Simulation summary

## triclinic C22H26Cl2N6Pd [P-1]
r²SCAN+rVV10 results
volume: 10 Å³ per atom

## La4Ru2Au [Cc]
r2SCAN meta-GGA results
volume: 27 Å³ per atom